Computed values

Compound, Symmetry, Case, Method, Result
K2NiF4-type dicalcium silicate, -, nitrogen interstitial (N_i), "the study of a defect (r²SCAN, against HSE06's band edges)", "defect formation energy for a midgap Fermi level, minimized over the allowed atomic chemical potentials 5.26 eV; energy to form the interstitial from its elemental reservoir at a mid-gap Fermi level 4.23 eV"
BaSn3O4, #190, sodium interstitial (Na_i), "the study of a defect (r²SCAN, against HSE06's band edges)", "defect formation energy for a midgap Fermi level, minimized over the allowed atomic chemical potentials 1.82 eV; energy to form the interstitial from its elemental reservoir at a mid-gap Fermi level 0.25 eV"
Ge2SiSe6, #15, cobalt substitutional on silicon (Co_Si), "the study of a defect (r²SCAN+rVV10, against HSE06's band edges)", "defect formation energy for a midgap Fermi level, minimized over the allowed atomic chemical potentials 1.13 eV; defect formation energy at mid-gap on the lowest-energy site under the most favorable growth conditions 1.13 eV"
alacranite (As8S9), #13, arsenic on the sulfur site (As_S), "the study of a defect (r²SCAN+rVV10, against HSE06's band edges)", "defect formation energy for a midgap Fermi level, minimized over the allowed atomic chemical potentials 1.17 eV"
SnNbO4, #8, sodium interstitial (Na_i), "the study of a defect (r²SCAN, against HSE06's band edges)", "defect formation energy for a midgap Fermi level, minimized over the allowed atomic chemical potentials 0.59 eV; energy to form the interstitial from its elemental reservoir at a mid-gap Fermi level -1.47 eV"
SiTeS, #14, vanadium substitutional on silicon, "the study of a defect (r²SCAN+rVV10, against HSE06's band edges)", "defect formation energy for a midgap Fermi level, minimized over the allowed atomic chemical potentials 1.42 eV"
Bi2Si2O7, C2/m, interstitial S, "the study of a defect (r²SCAN, against HSE06's band edges)", "defect formation energy for a midgap Fermi level, minimized over the allowed atomic chemical potentials 1.80 eV; energy to form the interstitial from its elemental reservoir at a mid-gap Fermi level 1.50 eV"
ordered Mg0.5Zn0.5Te, #115, tin substitutional on tellurium (Sn_Te), "the study of a defect (r²SCAN+rVV10, against HSE06's band edges)", "defect formation energy for a midgap Fermi level, minimized over the allowed atomic chemical potentials 2.26 eV"